Simulation summary

Within DFT-r2SCAN, ScCu<sub>5</sub>Au<sub>4</sub> (C2/m) is found to have a mean Sc-site bond distance (CN = 12) of 2.773 angstrom.